hybrid DFT (HSE06) run on Ba₃Cl₂IP₃Sr₃ (space group Cm, No. 8) finished: shortest Cl nearest-neighbour distance = 3.339 angstrom, distance from chlorine to the furthest atom in its first coordination sphere = 3.526 angstrom
DFT (r2SCAN) run on ClCsHORb (space group P1, No. 1) (remark: doubtful) finished: shortest Cl nearest-neighbour distance = 2.878 angstrom, distance from chlorine to the furthest atom in its first coordination sphere = 2.878 angstrom
DFT (r2SCAN) run on HgTl2PbCl4 (space group C2/m) finished: shortest Cl nearest-neighbour distance = 2.881 angstrom, distance from chlorine to the furthest atom in its first coordination sphere = 3.265 angstrom
r²SCAN+D3(BJ) run on ThSe2Cl2 (space group C2/m) finished: shortest Cl nearest-neighbour distance = 2.782 angstrom, distance from chlorine to the furthest atom in its first coordination sphere = 2.825 angstrom
DFT (r2SCAN) run on As₂BrClSr₄ (space group P2/m, No. 10) finished: shortest Cl nearest-neighbour distance = 3.314 angstrom, distance from chlorine to the furthest atom in its first coordination sphere = 3.315 angstrom